Computed values

formula, case, functional, remark, result
Si(OSiH₃)(OH)₂-OSiH₃ cluster model of SiO₂ at the second transition state of Si–O cleavage by HF(aq) with H₃O⁺(aq), "3 further explicit waters, etchant at 1 mol/L, its parts already together, associative path; at this point: H transfer", B3LYP-D4/C-PCM, -, Si-O distance (bond to the leaving group) 1.656 Å; magnitude of the imaginary frequency 486 cm-1
amorphous InGaZnO4 of low density (5.53 g/cm³), "O atom (bonded to 3 In and 1 Zn; 3.04 Å from the defect) at an O vacancy holding two H (charge 0; as two H on metals; the missing O was bonded to 2 In and 1 Zn; nearest metals In at 2.0 Å, Zn at 2.1 Å, In at 2.1 Å, Zn at 3.6 Å and Zn at 3.6 Å)", HSE06 on r2SCAN geometries, such values missed their lab check; a learned potential made the glass, quadrupole coupling C_Q of ¹⁷O -1.74 MHz
Mo(N(CH3)2)4 adsorbed on Mo/Si-terminated tetragonal MoSi2(110), -, r2SCAN+rVV10//rev-vdW-DF2, the same calculation in rev-vdW-DF2 missed its lab check, "adsorption energy (negative if bound) -4.35 eV; formation energy (against Mo(s), CH4(g), NH3(g) and H2(g)) 5.88 eV"
bcc W(110) under a monolayer of hexagonal BN, 114 Å² surface cell, r2SCAN + Boltzmann transport, this method missed its lab check, "diffuseness 1 - p of electron scattering (share of drift momentum lost, 0 if specular) 0.042; added resistivity times thickness per surface of a thick film (averaged over current directions) 0.61 μΩ cm nm; added resistivity times thickness per surface of a thick film (current along [001]) 0.49 μΩ cm nm; added resistivity times thickness per surface of a thick film (current along [1-10]) 0.73 μΩ cm nm"
"initially bare cubic TaN(100), after replacing 2.6 N per nm² by 3 Cl each", 0.77 nm² cell, r2SCAN+rVV10, r2SCAN+rVV10's magnetism here may be an artefact; the starting surface has a lower form, mean Bader charge (added Cl bonded to 1 Ta) -0.57 e; mean Cl-Ta bond length (added Cl bonded to 1 Ta) 2.321 Å
c-CH₂CH₂CH₂CH₂CHCH/Mo(111), -, detailed balance with unit sticking on rev-vdW-DF2, this method missed its lab check on binding energies, log10 of the desorption rate constant in s⁻¹ (200 °C) 0.5; log10 of the desorption rate constant in s⁻¹ (300 °C) 3.6; log10 of the desorption rate constant in s⁻¹ (400 °C) 5.7
ilmenite-type SrGeO3, "stress-free, space group R-3", r2SCAN+rVV10, not checked against measurements; the ilmenite-type cell's phonons weren't tested, shortest lattice constant 5.235 Å; middle lattice constant 5.235 Å; longest lattice constant 16.026 Å; volume per formula unit 63.39 Å³; largest displacement from an ideal site 0.20 Å
"amorphous Ta2O5 with 4.7 OH per nm², carrying the product of MoCl5 → MoCl4* + Cl* (with one of the surface's O pulled off it and onto the Mo in the product's settled form)", "reaction MoOCl4* + H2 → MoHOCl3* + HCl, 1.27 nm² cell", r2SCAN+rVV10, one patch of a glass that a learned potential made; the precursor's own reaction is doubtful; the reference surface relaxed to a lower form; the slab has a lower form, Bader charge of the reacting Mo atom at the transition state 2.16 e; Bader charge of the reacting Cl atom at the transition state -0.57 e
perovskite-type BaSnO₃, "(001) film at +3% biaxial strain, space group Fmmm, pseudocubic axes a ≤ b", PBEsol, not checked against measurements; its symmetry isn't settled, lattice constant a 4.246 Å; lattice constant b 4.246 Å; lattice constant c 4.044 Å; volume per formula unit 72.92 Å³; mean bond angle at the anions that join octahedra 172.1 degrees
a-InGaZnO (In:Ga:Zn = 1:3:6), "O atom (bonded to 1 In, 1 Ga and 1 Zn at 1.82 to 2.03 Å), defect-free, quenched sample 4", HSE06 on r2SCAN geometries, such values missed their lab check; a learned potential made the glass, quadrupole coupling C_Q of ¹⁷O 6.44 MHz
clean (0001) surface of ruthenium, "C atom (bonded to 2 H, C and S) of intact adsorbed HexSH, coverage 0.99 per nm²", r2SCAN on r2SCAN+rVV10 geometries, "at best metastable, as a reacted form is lower", "Bader charge of C (ground state) -0.13 e; Bader charge of C (with the core hole, counting its charge) -1.07 e; adsorbate's gain of Bader electrons with the core hole (which overstates the charge transfer) 0.70"
clean Si₀.₂₅Ge₀.₇₅(001)-(2×1) strained to Si (−3.0%), "reaction SiH3CH3(g) → SiH2CH3* + H* (dissociative adsorption) at the two atoms of one dimer (bare Si and bare Si), 2.36 nm² cell", RPBE//r2SCAN+rVV10, r2SCAN+rVV10 missed its lab check on barriers; one random arrangement of the alloy, activation barrier (from the adsorbed state) 0.39 eV; transition-state energy (relative to the separated reactants) 0.42 eV; reverse barrier 1.91 eV; overall barrier (largest rise from any state to a later one) 0.42 eV
aqueous cleavage of the Si-O bond of Si(C3H7)(OH)2-OSiH3 (a cluster model of a low-k film or a silane's monolayer) by F⁻, "3 further explicit waters, etchant at 1 mol/L, associative path", ωB97M-V/C-PCM//B3LYP-D4, this method missed its lab check, "Gibbs energy barrier at 25 °C (largest rise from the reactants or any minimum reached first) 62.8 kJ/mol; log10 of the Eyring rate per bond in s⁻¹ (25 °C, 1 mol/L of etchant) 1.8"
an isolated pair of neutral H and Ru atoms, "lowest electronic state found, spin-unrestricted", scalar-relativistic LDA, unlike r2SCAN's, net number of unpaired spins (0.05 Å apart) 1; net number of unpaired spins (0.07 Å apart) 1; net number of unpaired spins (0.1 Å apart) 1; net number of unpaired spins (0.125 Å apart) 1; net number of unpaired spins (0.15 Å apart) 1; net number of unpaired spins (0.2 Å apart) 1
gas-phase reaction Pt(CO)3(PH3) → Pt(CO)2(PH3) + CO, -, a collision-limit estimate on ωB97M-V//PBE0-D3(BJ), not checked against measurements; at the collision or kT/h limit, log10 of an upper bound on the high-pressure rate constant in s⁻¹ (300 °C) 13.1; log10 of an upper bound on the high-pressure rate constant in s⁻¹ (400 °C) 13.1
a-SiO₂ (1.4 free OH nm⁻²), "etch step (*O)3SiF + HF(g) + H2O(g) → (*O)2SiF2 + *OH + H2O(g) (HF breaking the Si-O back bond, with H2O as the proton's relay), at the Si that starts bonded to F at 1.58, O at 1.62, O at 1.64 and O at 1.66 Å, whose 1.66 Å bond breaks, 1.45 nm² cell", HSE06-D3(BJ)//r2SCAN+rVV10, "r2SCAN+rVV10 missed its lab check on barriers; a lower adsorbed state, with the proton already passed, may exist; one patch of a glass that a learned potential made; one site of one small amorphous model; the surface is metastable, as it has a lower form", activation barrier (from the adsorbed state) 0.48 eV